Calculated properties

4H-barium ruthenate [P63/mmc] (-1.5% biaxial strain in the (0001) plane) was studied in PET-OMAD-S (machine-learned potential), where its energy relative to the unstrained structure equals 4.458 meV/atom and its mean in-plane stress σ_∥ (positive = tensile) equals -3.669 GPa.